{"formula": "ordered Sn₀.₅Ge₀.₂₅Si₀.₂₅", "sg": "P3̄m1", "case": "neutral Si-site vacancy, 32-atom supercell, referenced to the pure elements", "xc": "HSE06 hybrid DFT", "remark": "doubtful: it includes the strain energy of another functional's geometry", "defect formation energy [eV]": 0.2}
{"formula": "Mn₂Au₃Al", "sg": "P4mm", "xc": "DFT (PBEsol)", "B0 [GPa]": 127}
{"formula": "YNiZn₁₁", "sg": "P1̄", "case": "neutral Ni on the Zn site (next to 10 Zn), 26 atoms per supercell", "xc": "HISS", "DOS within ~0.4 eV of EF [states/eV per atom]": 0.323}
{"formula": "ordered In₀.₂Al₀.₈P₀.₄As₀.₆", "sg": "I4̄m2", "case": "neutral Al on the As site (next to 2 Al and 2 In), 30-atom supercell, referenced to the pure elements", "xc": "HSE06 hybrid DFT", "remark": "doubtful: it includes the strain energy of another functional's geometry", "defect formation energy [eV]": 3.5}
{"formula": "Hf5TaC6", "sg": "C2/m", "case": "(010) surface, 14.6 Å film", "xc": "HSEsol", "DOS within ~0.2 eV of EF [states/eV per atom]": 0.192}
{"formula": "Co₃Al₃Si", "sg": "R3̄m", "case": "Ga-on-Si substitution, 1 out of 4", "xc": "v2-sregTM", "remark": "doubtful", "total spin magnetic moment of the cell [μ_B]": 4.683}
{"formula": "SrNi₂Ge", "sg": "P6₃/mmc", "case": "neutral Sr-site vacancy, 32 atoms per supercell", "xc": "r2SCAN meta-GGA", "DOS within ~0.4 eV of EF [states/eV per atom]": 0.584}
{"formula": "low quartz (silica)", "case": "Sb-on-Si substitution, doped with 11.1% antimony", "xc": "DFT-LDA", "total spin magnetic moment of the cell [μ_B]": 1, "maximum local spin moment [μ_B]": 0.199}
{"formula": "Cu₇Al₃(1 1 0) slab", "sg": "C2/m", "case": "3.6 Å thick film", "xc": "DFT (PBEsol)", "average nearest-neighbor distance [Å]": 2.429, "slab thickness between the outermost nuclei [Å]": 2.129, "shortest nearest-neighbor distance [Å]": 2.424}
{"formula": "Pt₂AuCu", "sg": "R3̄m", "xc": "r2SCAN meta-GGA", "volume per atom [Å3/atom]": 15}
{"formula": "Hf₅ScRu₄Ni₂", "sg": "I4/mmm", "xc": "HSE06 hybrid DFT", "volume per atom [Å3/atom]": 16}
{"formula": "Y₅ScN₆", "sg": "C2/m", "xc": "HSE06 hybrid DFT", "a [Å]": 5.904, "b [Å]": 10.23, "c [Å]": 5.901, "D_calc [g/cm³]": 5.670, "average nearest-neighbor distance [Å]": 2.377, "conventional-cell β [degrees]": 109.5}
{"formula": "Sc₄CNO₂", "sg": "I4/mmm", "xc": "MS1", "remark": "doubtful: it includes the strain energy of another functional's geometry", "formation energy [eV per atom]": -2.3}
{"formula": "LaPdZnGe₂", "sg": "I4̄m2", "xc": "r2SCAN+SOC", "formation energy [eV per atom]": -0.8}
{"formula": "CoSb₂O₃Br₂", "sg": "P1̄", "case": "two-dimensional structure, 2 monolayers", "xc": "r2SCAN meta-GGA", "remark": "not the ground state", "electron affinity (EA) [eV]": 4.0}
{"formula": "Co3CuAl4", "sg": "P4/mmm", "case": "Ga substituting for Al (13-fold site), 1 in 16", "xc": "r2SCAN meta-GGA", "DOS within ~0.4 eV of EF [states/eV per atom]": 0.385}